Calculated properties

| compound | system | method | remark | molecular adsorption energy (negative if bound) [eV] |
|---|---|---|---|---|
| amorphous SiO2 with 4.1 OH per nm² | trimethylaluminium adsorbed, 1.45 nm² cell | optB88-vdW//r2SCAN+rVV10 | not checked against measurements; one patch of a glass that a learned potential made; the slab has a lower form | -1.08 |
| amorphous Al2O3 with 7.2 OH per nm² | H2 adsorbed on a full inhibitor layer of 1,2,4-triazole (bound by triazole + OH* → C2H2N3* + H2O; 2.7 per nm²), 1.11 nm² cell | rev-vdW-DF2//r2SCAN+rVV10 | r2SCAN+rVV10 missed its lab check on layers' densities and losses; one patch of a glass that a learned potential made; the slab has a lower form | -0.04 |
| bare Mo(110) | (tert-butylimido)tris(dimethylamido)tantalum adsorbed, 1.12 nm² cell | rev-vdW-DF2//r2SCAN+rVV10 | this method missed its lab check on desorption | -3.64 |
| bare W(110) | Hf(NO3)4 adsorbed on a full inhibitor layer of bis(dimethylamino)dimethylsilane (bound by SiMe2(NMe2)2 → SiC4H12N* + C2H6N*; 1.3 per nm²), 1.48 nm² cell | r2SCAN+rVV10 | not checked against measurements; the adsorbed precursor is ionized, so this holds only at about one per cell | -0.96 |
| amorphous Si₃N₄ film surface with NH₂ and NH site densities of 4.3 and 4.3 nm⁻², respectively | bis(ethylcyclopentadienyl)ruthenium adsorbed on a full inhibitor layer of 2,2,6,6-tetramethyl-3,5-heptanedione (enol) (bound by Hthd + NH2* → C11H19O2* + NH3; 1.7 per nm²), 1.16 nm² supercell | rev-vdW-DF2//r2SCAN+rVV10 | not checked against measurements; one patch of a glass that a learned potential made; the slab has a lower form | -0.73 |
| bare Ru(0001) | tricarbonyl(trimethylenemethane)ruthenium adsorbed on a full inhibitor layer of 3-hexyne (bound by hexyne → C6H9* + ½ H2; 3.2 per nm²), less one molecule per cell,, 1.57 nm² cell | r2SCAN+rVV10 | not checked against measurements | -0.55 |
| amorphous HfO₂ with 6.7×10¹⁴ OH/cm² | (cyclopentadienyl)tris(dimethylamido)hafnium adsorbed on a full inhibitor layer of isopropanol (bound by iPrOH + OH* → C3H7O* + H2O; 5.0 per nm²), 1.19 nm² supercell | optB88-vdW//r2SCAN+rVV10 | not checked against measurements; one patch of a glass that a learned potential made | -1.03 |
| bare TiN(100) | phenylphosphonic acid adsorbed, 1.16 nm² cell | RPBE//r2SCAN+rVV10 | not checked against measurements | 0.40 |
| Cu2O(100) with 5.6 bridging OH per nm² (a model of copper's native oxide) | tetrakis(dimethylamido)hafnium adsorbed on a full inhibitor layer of butylphosphonic acid (bound by BuPO3H2 + OH* → PC4H10O3* + H2O; 5.6 per nm²), less one molecule per cell,, 1.43 nm² cell | optB88-vdW//r2SCAN+rVV10 | not checked against measurements; the reference layer relaxed to a lower form | -1.01 |
| m-ZrO₂(1̄11) hydroxylated with 4.5 bridging OH nm⁻² | bis(ethylcyclopentadienyl)ruthenium adsorbed on a full inhibitor layer of ethanol (bound by EtOH + OH* → C2H5O* + H2O; 4.5 per nm²), 1.33 nm² supercell | optB88-vdW//r2SCAN+rVV10 | not checked against measurements | -0.89 |
| 4H-SiC(0001), with one OH on each top Si atom | tricarbonyl(trimethylenemethane)ruthenium adsorbed, 0.98 nm² cell | optB88-vdW//r2SCAN+rVV10 | not checked against measurements; on the hexagonally stacked one of this polytype's two terraces | -0.59 |
| clean Cu(111) surface | Mo(CO)6 adsorbed, 0.88 nm² supercell | rev-vdW-DF2//r2SCAN+rVV10 | this method missed its lab check on desorption | -0.03 |
| AlN(0001) with a mixed 3:1 NH₂:NH₃ termination, one group on every top Al atom | bis(cyclopentadienyl)dihydridomolybdenum adsorbed, 1.00 nm² supercell | optB88-vdW//r2SCAN+rVV10 | not checked against measurements; the polar slab has an unscreened field | -0.80 |